Computed values

Calculations on sudburyite (PdSb) with AM05 yield a DOS near E<sub>F</sub> (about ±0.2 eV) of 0.480 states/eV per atom and a Fermi velocity averaged over the Fermi surface of 7.518 10⁵ m/s.

With HSE06, we obtain for AlYO<sub>3</sub> (space group P3m1) a calculated E<sub>g</sub>^dir of 4.630 eV.

Calculations on Ga<sub>3</sub>Au (space group Fm-3m) with PET-OMAD-S (machine-learned potential) yield an E<sub>form</sub> of -0.05 eV atom⁻¹.

Calculations on InAg7O4 (space group C2/m) with revPBE (remark: doubtful: it includes the strain energy of another functional's geometry) yield an E<sub>form</sub> of -0.14 eV atom⁻¹.

Calculations on Hf2Au3Ga3 (space group Amm2) (-2.4% uniaxial strain along [001]) with PBEsol yield a volume per atom of 17.1 A^3/atom.

With PBE, we obtain for stannite-type SnZnAg<sub>2</sub>S<sub>4</sub> (remark: doubtful: it includes the strain energy of another functional's geometry) an energy relative to the I-4 phase of 18.24 meV/atom.

With r2SCAN, we obtain for Ga2NAs (space group R3m) a DOS near E<sub>F</sub> (about ±0.2 eV) of 0.110 states/eV per atom and an energy relative to the Pmn21 phase of 152.5 meV/atom.

Calculations on PbSiC2 (space group P3m1) with PBEsol yield an E<sub>form</sub> of 0.84 eV atom⁻¹.

Calculations on HfMn<sub>2</sub>V (space group Fm-3m) with BLYP (remark: doubtful) yield a DOS near E<sub>F</sub> (about ±0.2 eV) of 0.709 states/eV per atom, a Fermi velocity averaged over the Fermi surface of 3.821 10⁵ m/s, a spin polarization around the Fermi energy of -42.67 % and a maximum spin magnetic moment on a single atom of 0.689 μB.

Calculations on MgLaScO4 (space group I4mm) with SCAN yield an E<sub>form</sub> of -3.34 eV atom⁻¹.

Calculations on AlAgSSe (space group Cc) with r2SCAN yield a harmonic mean of the directional hole effective masses of 0.610 mₑ.

Calculations on Zn<sub>3</sub>MgO<sub>4</sub> (space group P3m1) (+2.4% biaxial strain in the (11-20) plane, other dimensions held) with PET-OMat-S (machine-learned potential) yield a ΔE vs. the undeformed cell of 11.78 meV/atom and a mean in-plane stress (negative in compression) of 6.130 GPa.